First-principles data

Cr3Si4 (I4/mmm) by HSE06 hybrid DFT (remark: doubtful: it includes the strain energy of another functional's geometry) -> heat of formation 0.08 eV per atom
Sr3Ti2RuO9 (P-3m1), Rb substituting for Sr (site 2 of 2), 1 in 6 by r²SCAN+rVV10 -> substitutional energy 3.73 eV
MgLa2Co2 (Immm) by DFT (PBEsol) -> density of electronic states g(E) within roughly 0.2 eV on either side of the Fermi level 0.795 states/eV per atom
Sc2ZrGa9 (P4/mmm), neutral vacancy on the gallium sublattice (V_{Ga}) (site 4 of 4), 24-atom cell, μi = μi(pure element) by HSE06 hybrid DFT (remark: doubtful: it includes the strain energy of another functional's geometry) -> formation enthalpy 0.43 eV
K2NaSbO4 (I-4) by MACE-MPA-0+D3(BJ) (machine-learned potential) -> frequency of the lowest Γ-point optical mode (negative values denote imaginary frequencies) 40.42 1/cm
Hf7ZrC3N5 (P3m1) by DFT (PBEsol) -> density of electronic states g(E) within roughly 0.4 eV on either side of the Fermi level 0.269 states/eV per atom
Sc5IrNi4 (P4/mmm), (101) surface, 9.2 Å thick layer by r2SCAN meta-GGA -> vacuum work function 3.65 eV
V8In (C2/m) by r2SCAN meta-GGA -> unit cell dimension a 9.636 Å, cell length b 9.127 Å, c lattice constant 3.076 Å, density 6.766 g/cm³, average nearest-neighbor distance ⟨dNN⟩ 2.519 Å, mean In–neighbor distance (14 nearest neighbors) 2.911 Å
ordered Hf0.5Zr1.5Al (P-3m1) by PET-OMAD-S (machine-learned potential) -> heat of formation -0.35 eV per atom
Ca5Pd2 (C2/c) by r2SCAN meta-GGA -> volume 30.1 Å³ per atom
TiVMo2N4 (P-6m2) by PET-OMat-S (machine-learned potential) -> frequency of the lowest Γ-point optical mode (negative values denote imaginary frequencies) 124.1 1/cm
V2TaMoS8 (Pmm2), As substituting for S (site 4 of 4), 1 in 16 by vdW-DF-cx -> density of electronic states g(E) within roughly 0.4 eV on either side of the Fermi level 0.473 states/eV per atom, total spin magnetic moment of the cell 0.002 Bohr magnetons, highest spin magnetic moment among all atomic sites 0.001 Bohr magnetons
HfZrCoSi2 (I-4m2), (100) surface, 3.8 Å thick layer by MS0 (remark: doubtful) -> vacuum work function 3.56 eV
Zr3CoAl3Sn2 (P31m), neutral vacancy on the aluminum sublattice (V_{Al}), 27-atom cell, μi = μi(pure element) by r²SCAN+rVV10 -> formation enthalpy 2.10 eV
CsBeF3 (P212121), (100) surface, 9.6 Å film by DFT (PBEsol) -> average nearest-neighbor distance ⟨dNN⟩ 1.798 Å, distance between the top and bottom atomic planes of the slab 7.460 Å, smallest interatomic separation 1.460 Å
M-EuTaO4 by MS-PBEl -> density of electronic states g(E) within roughly 0.4 eV on either side of the Fermi level 0.499 states/eV per atom, spin polarization near the Fermi level 99.64 %, highest spin magnetic moment among all atomic sites 5.962 Bohr magnetons
Ru2Co3 (Immm), (001) surface, 12.6 Å thick layer by PBEsol+SOC (remark: doubtful) -> vacuum work function 4.58 eV
K2Al2SeSTe2 (C2) by HSE06 hybrid DFT -> bulk modulus K 25 GPa
Hf2Ta3VC6 (P3m1), scandium on the hafnium site (Sc_{Hf}) (site 2 of 2), 1/8 substitution by HSE06 hybrid DFT (remark: doubtful: it includes the strain energy of another functional's geometry) -> substitutional energy 0.19 eV
Ni6CoPt (P-6m2) by BEEF-vdW -> volume 11.8 Å³ per atom
In6GaAlN8 (Pm), neutral In vacancy (site 4 of 6), 32-atom cell by r²SCAN+D4 -> total spin magnetic moment of the cell 3 Bohr magnetons, highest spin magnetic moment among all atomic sites 0.691 Bohr magnetons
La2PbI2 (P-3m1), two-dimensional crystal, 2 layers thick by r²SCAN+D3(BJ) -> EA 4.04 eV
Mn2Fe2Co (Fmmm), (010) surface, 7.9 Å film by DFT (PBEsol) -> average nearest-neighbor distance ⟨dNN⟩ 2.349 Å, distance between the top and bottom atomic planes of the slab 6.016 Å, smallest interatomic separation 2.315 Å
stannite Cu2CdSnS4, platinum on the cadmium site (Pt_{Cd}), 1/4 substitution by HISS (remark: doubtful: the run may have ended in a false, metastable or unconverged electronic or spin state) -> calculated widest band gap in the vicinity of the Fermi level 0.207 eV, calculated energy of the lowest unoccupied state relative to the highest occupied state 0.000 eV [measured: undoped Cu2CdSnS4 (stannite, I-42m): band gap 1.29 eV (direct)]